| Formula | Symmetry | System | Method | Result |
|---|---|---|---|---|
| Al8Mn4Ca(101) surface | I4/mmm, #139 | Al termination above Al and Mn2Al2 | DFT (r2SCAN) | work function 4.3 eV |
| laurionite-type barium hydroxide iodide(001) surface | - | I termination above H, from the bulk band edges | hybrid DFT (HSE06) | electron affinity (EA) 1.5 eV |